an O vacancy with 2 N in place of 2 O beside it near the interface of amorphous HfO2 on amorphous In2O3 (2.4 Å into the amorphous In2O3 from interface 1) was studied in HSE06 (remark: one site in one model; a lower structure may be missing; the defect moves or rebonds away from this site; an unsure charge correction; not checked against measurements), where its passivation reaction energy, atom exchange with N2 and O2 molecules, negative for an exothermic reaction, with the Fermi level at mid-gap of amorphous In2O3 equals 3.78 eV.
Within optB88-vdW//rev-vdW-DF2, *CH3CH2OH → *CH3CH2O + *H on C6H6*-precovered Mo(110), 1.7 C6H6* nm⁻² (A = 1.75 nm²) (remark: the same calculation in rev-vdW-DF2 missed its lab check on clean surfaces' barriers; any barrier to entering the layer is left out) is found to have a transition-state energy referenced to the vapour-phase reactant of -0.67 eV.